Simulation summary

compound; theory; remark; electronic energy of reaction [eV]; reaction free energy at 200 °C with each gas at 1 bar [eV]; reaction free energy at 300 °C with each gas at 1 bar [eV]; reaction free energy at 400 °C with each gas at 1 bar [eV]
reaction MoO2Br2(g) + 2 H2(g) + 2/3 NH3(g) → Mo(s) + 1/3 N2(g) + 2 HBr(g) + 2 H2O(g); rev-vdW-DF2; this method missed its lab check, putting depositions too far uphill; 1.19; 0.81; 0.70; 0.60
reaction 1/2 [RuCl2(CO)3]2(g) + SiH4(g) → Ru(s) + SiCl2(g) + 3 CO(g) + 2 H2(g); optB88-vdW//rev-vdW-DF2; this method missed its lab check, putting depositions too far uphill; 3.02; -0.35; -0.98; -1.61
reaction Rh(C2H4)2Cp(g) + 5/4 (CH3)3CNH2(g) → Rh(s) + 51/8 C2H4(g) + 5/4 HCN(g); RPBE//rev-vdW-DF2; this method missed its lab check, putting depositions too far uphill; 3.95; -0.73; -1.60; -2.46